DFT results

Crystal, Symmetry, System, Functional, Remark, Result
TaSn₂, "P6₄22, No. 181", "(0001) surface plane, t_film = 12.3 Å", HSE, -, DOS near EF (about ±0.2 eV) 0.661 states/eV per atom
PtCu₂Al, "I-4m2, No. 119", "(100) surface plane, t_film = 3.7 Å", GGA-PBEsol, doubtful, DOS near EF (about ±0.2 eV) 0.431 states/eV per atom
Sr₄Mg₅La, "P4/mmm, No. 123", "(110) surface plane, t_film = 8.6 Å", GGA-PBEsol, -, DOS near EF (about ±0.2 eV) 1.135 states/eV per atom
B2 HfRu, -, "(110) surface plane, t_film = 18.1 Å", r²SCAN, -, DOS near EF (about ±0.2 eV) 0.406 states/eV per atom
Ca₂Rh₂Zn, "C2/c, No. 15", -, vdW-DF3-opt2, -, DOS near EF (about ±0.2 eV) 0.660 states/eV per atom
ScNiP, Pnma, "(010) surface, 5.6 Å film", AM05, -, DOS near EF (about ±0.2 eV) 0.696 states/eV per atom
TaIr, Pmma, "(100) surface, 20.6 Å film", HSE, -, DOS near EF (about ±0.2 eV) 0.521 states/eV per atom
Ti₄Mo, "I4/m, No. 87", "(100) surface plane, t_film = 3.6 Å", r2SCAN+rVV10, -, DOS near EF (about ±0.2 eV) 1.952 states/eV per atom
LaAu₂Ag₂, "I4/mmm, No. 139", "(100) surface plane, t_film = 10.0 Å", r²SCAN, -, DOS near EF (about ±0.2 eV) 0.459 states/eV per atom
ordered Ba₂.₅Ca₀.₅Mg₂, "P4/mmm, No. 123", "(101) surface plane, t_film = 12.7 Å", r²SCAN, doubtful, DOS near EF (about ±0.2 eV) 1.145 states/eV per atom
Sr2Pt2Al3, C2/m, -, GGA-PBEsol, -, "DOS near EF (about ±0.2 eV) 0.410 states/eV per atom; GH 40.38 GPa; isotropic Young's modulus in the Voigt–Reuss–Hill (VRH) scheme 102.6 GPa; isotropic Poisson ratio (VRH) 0.270; longitudinal wave velocity of the polycrystalline aggregate 4.261 km s⁻¹; speed of sound (shear waves, polycrystal) 2.391 km s⁻¹"
V8Ru, I4/mmm, "(101) surface, 11.2 Å film", GGA-PBEsol, -, DOS near EF (about ±0.2 eV) 1.205 states/eV per atom